DFT results

Compound  System  Theory  Remark  Site-projected s spin magnetisation (PAW sphere) [electrons]  l = 1 projected spin population in the atom's PAW augmentation sphere [electrons]
low-density amorphous InGaZnO4 (4.75 g/cm³)  O atom (neighbours Zn at 1.89 Å (which has 3 O), In at 2.10 Å (4 O), In at 2.13 Å (5 O); 2.67 Å from the defect) at an O vacancy holding two H (charge +1; as H2; the missing O was bonded to 2 In, 1 Ga and 1 Zn; nearest metals Zn at 2.2 Å, Ga at 2.3 Å, In at 2.6 Å, In at 2.6 Å and Ga at 3.2 Å)  LAK on r²SCAN geometries  a learned potential made the glass; this form is never the stable one in HSE06  0.007  0.058